Computed values

Sr2CuZnO4 (P4/mmm), +2% biaxial strain in the (001) plane, other dimensions held / CHGNet 0.3.0 (machine-learned potential) / lowest optical phonon at the zone centre (negative if imaginary): 43.43 cm⁻¹
NiAuIn2 (P-3m1) / PBEsol / lowest optical phonon at the zone centre (negative if imaginary): 105.9 cm⁻¹
GeSi2 (Imma), at 6 GPa / r2SCAN / lowest optical phonon at the zone centre (negative if imaginary): 99.62 cm⁻¹ / mean lattice thermal conductivity at 300 K: 57.83 W/(m K) / mean lattice thermal conductivity at 300 K with a single isotope of each element: 65.13 W/(m K)
Ba2HfMnO6 (Fm-3m) / r2SCAN (remark: not the ground state) / lowest optical phonon at the zone centre (negative if imaginary): 133.2 cm⁻¹
LiHgBr3 (C2/m) / rVV10 / lowest optical phonon at the zone centre (negative if imaginary): 14.39 cm⁻¹
BaBTe3 (P1) / r2SCAN / lowest optical phonon at the zone centre (negative if imaginary): 22.27 cm⁻¹
Sr2LuBiO6 (C2/m) / PBEsol / lowest optical phonon at the zone centre (negative if imaginary): 63.79 cm⁻¹ / mean electronic relative permittivity: 4.945 / long-wavelength refractive index (mean over directions): 2.224
Sr2NiCu (R3m) / MACE-MPA-0 (machine-learned potential) / lowest optical phonon at the zone centre (negative if imaginary): 74.83 cm⁻¹